[HSE] α-Al2O3 (R-3c), Be on Al's site, charge +2, spin 3/2, about C3 symmetry, nucleus: O with 3 Al at 1.89 to 2.00 Å, with the most spin, mean of 3 alike: ¹⁷O HFC principal value A_ii (lowest in magnitude) = 20.4 MHz, ¹⁷O principal hyperfine coupling constant (middle by magnitude) = 22.7 MHz, ¹⁷O principal hyperfine coupling constant (largest in magnitude) = -97.0 MHz, core spin-polarisation contribution to A_iso(¹⁷O) = 34.2 MHz